RPBE ΔSCF on r²SCAN+rVV10 geometries gives a C atom (bonded to 3 H and Si; C-Si 1.91 Å) of intact adsorbed SiMe3(NHSiMe3) on Ir(111), with a quarter layer of O in fcc hollows (2×2) (coverage 0.98 per nm²) (remark: not checked against measurements) a core-level C 1s binding-energy shift (relative to C bonded to 3 H and Si in gaseous SiMe3(NHSiMe3), 1.87 Å from its heavy neighbour, after adding the adsorbate-free surface's work function) of -0.96 eV.

r2SCAN predicts that dissolved La in HfN (Fm-3m) (rich limits set by the pure elements or spontaneous vacancies, ignoring other compounds) (remark: this method missed its lab check) has an equilibrium activation energy for diffusion by the Hf vacancy mechanism, relative to its most stable site (Hf-rich limit) of 5.31 eV and an equilibrium E_a for Hf-vacancy-assisted diffusion from the ground-state site, N-rich of 4.43 eV.

LAK on r²SCAN geometries gives an O atom (bonded to 2 In and 2 Zn; 1.94 Å from the defect) at interstitial H (charge +1; as a hydroxyl; nearest metals Zn at 2.5 Å, Zn at 2.5 Å, Zn at 2.5 Å, In at 2.7 Å and In at 2.8 Å) in amorphous oxide of In and Zn in the atomic ratio 1:1 (remark: such values missed their lab check; a learned potential made the glass; includes a lasting rearrangement of the glass) a ¹⁷O C_Q of 1.31 MHz.

LAK on r²SCAN geometries predicts that an O atom (bonded to 2 In and 2 Zn; 3.23 Å from the defect) at interstitial H (charge -1; as H on metal; nearest metals In at 1.8 Å, In at 1.9 Å, Zn at 2.7 Å, Zn at 3.4 Å and In at 3.4 Å) in amorphous InGaZnO_x (In/Ga/Zn molar ratio 5/1/3) (remark: such values missed their lab check; a learned potential made the glass; usually not the lowest form at this charge; includes a lasting rearrangement of the glass; the sign means little, as η is near 1) has a ¹⁷O C_Q of -2.20 MHz.